First-principles data

SrRhAs (space group P213), (001) surface, 9.7 Å film | r2SCAN | mean distance to the nearest neighbour 2.557 Å | distance between the film's outermost nuclei 8.137 Å | shortest distance between two atoms 2.326 Å
(110) TaNbCrFe surface (space group P4mm, no. 99), 8.6 Å slab | r2SCAN | mean distance to the nearest neighbour 2.596 Å | distance between the film's outermost nuclei 6.685 Å | shortest distance between two atoms 2.550 Å
(010) Mn₅Ga₆ surface (space group Immm, no. 71), 9.2 Å slab | r2SCAN | mean distance to the nearest neighbour 2.582 Å | distance between the film's outermost nuclei 9.182 Å | shortest distance between two atoms 2.508 Å
CrRuIrGa (space group F-43m), (110) surface, 6.3 Å film | PBEsol (remark: not the ground state) | mean distance to the nearest neighbour 2.492 Å | distance between the film's outermost nuclei 4.794 Å | shortest distance between two atoms 2.381 Å
(100) LaVO₄ surface (space group P4/nbm, no. 125), 8.6 Å slab | HSE06 | mean distance to the nearest neighbour 1.835 Å | distance between the film's outermost nuclei 7.581 Å | shortest distance between two atoms 1.679 Å
Pt2Pd (space group I4/mmm), (110) surface, 5.9 Å film | r2SCAN | mean distance to the nearest neighbour 2.725 Å | distance between the film's outermost nuclei 4.049 Å | shortest distance between two atoms 2.710 Å
InBiS₂, film, in (100) orientation,, ~12 Å thick, indexed on the ordered crystal's axes, outermost S replaced by O | PBEsol | mean distance to the nearest neighbour 2.435 Å | height between the outermost atoms 9.495 Å | distance from a replaced site to the nearest atom of the rest of the film 2.162 Å
(010) CdZn₃S₃Te surface (space group Cm, no. 8), 5.9 Å slab | HSE06 | mean distance to the nearest neighbour 2.363 Å | distance between the film's outermost nuclei 4.964 Å | shortest distance between two atoms 2.277 Å
HfZr₂Rh₃, film, in (001) orientation,, ~15 Å thick, indexed on the ordered crystal's axes, outermost Rh replaced by Ir | PBEsol | mean distance to the nearest neighbour 2.697 Å | height between the outermost atoms 12.50 Å | distance from a replaced site to the nearest atom of the rest of the film 2.676 Å
ZrTiAg (space group I4mm), (110) surface, 8.7 Å film | r2SCAN | mean distance to the nearest neighbour 2.783 Å | distance between the film's outermost nuclei 6.678 Å | shortest distance between two atoms 2.707 Å
(100) MnFe₂Ni surface (space group I4/mmm, no. 139), 6.9 Å slab | PBEsol (remark: doubtful) | mean distance to the nearest neighbour 2.414 Å | distance between the film's outermost nuclei 5.422 Å | shortest distance between two atoms 2.382 Å
CaTlSbCl6 (space group P312), (11-20) surface, 10.5 Å film | HSE06 | mean distance to the nearest neighbour 2.636 Å | distance between the film's outermost nuclei 9.764 Å | shortest distance between two atoms 2.445 Å
CaLaPd4Ge2 (space group P-6m2), (11-20) surface, 10.9 Å film | r2SCAN | mean distance to the nearest neighbour 2.638 Å | distance between the film's outermost nuclei 8.702 Å | shortest distance between two atoms 2.488 Å
(101) CuSO₄ surface (space group P4̄2c, no. 112), 7.9 Å slab | PBEsol | mean distance to the nearest neighbour 1.566 Å | distance between the film's outermost nuclei 6.218 Å | shortest distance between two atoms 1.431 Å
(001) Y₆CoBr₁₀ surface (space group P1̄, no. 2), 8.4 Å slab | HSE06 | mean distance to the nearest neighbour 2.754 Å | distance between the film's outermost nuclei 7.591 Å | shortest distance between two atoms 2.454 Å
(110) TiV₂Mo surface (space group F4̄3m, no. 216), 8.6 Å slab | r2SCAN | mean distance to the nearest neighbour 2.517 Å | distance between the film's outermost nuclei 6.572 Å | shortest distance between two atoms 2.393 Å
Sr3MnN3 (space group P63/m), (0001) surface, 7.8 Å film | PBEsol | mean distance to the nearest neighbour 2.088 Å | distance between the film's outermost nuclei 5.147 Å | shortest distance between two atoms 1.677 Å
NbFe₄B₂, film, in (100) orientation,, ~8 Å thick, indexed on the ordered crystal's axes, outermost Fe replaced by Os | PBEsol | mean distance to the nearest neighbour 2.065 Å | height between the outermost atoms 7.095 Å | distance from a replaced site to the nearest atom of the rest of the film 2.086 Å
pyrite-type GeN2 (space group Pa-3), (110) surface, 8.3 Å film | r2SCAN | mean distance to the nearest neighbour 1.582 Å | distance between the film's outermost nuclei 7.955 Å | shortest distance between two atoms 1.248 Å
Rh2In3 (space group P-3m1), (0001) surface, 5.5 Å film | r2SCAN | mean distance to the nearest neighbour 2.741 Å | distance between the film's outermost nuclei 3.799 Å | shortest distance between two atoms 2.730 Å
(112̄0) GaPbIO₆ surface (space group P312, no. 149), 5.2 Å slab | HSE06 | mean distance to the nearest neighbour 1.835 Å | distance between the film's outermost nuclei 4.311 Å | shortest distance between two atoms 1.752 Å
(112̄0) V₃Cr₄ surface (space group R3m, no. 160), 10.1 Å slab | r2SCAN | mean distance to the nearest neighbour 2.416 Å | distance between the film's outermost nuclei 8.185 Å | shortest distance between two atoms 2.354 Å
(010) LaYFe₂CGe₂ surface (space group Cm, no. 8), 6.0 Å slab | PBEsol | mean distance to the nearest neighbour 2.149 Å | distance between the film's outermost nuclei 4.212 Å | shortest distance between two atoms 1.731 Å
Yb₂Si₂O₇, film, in (110) orientation,, around 11 angstroms thick, outermost oxygen swapped out for selenium | PBEsol | mean distance to the nearest neighbour 1.775 Å | height between the outermost atoms 11.10 Å | distance from a replaced site to the nearest atom of the rest of the film 2.290 Å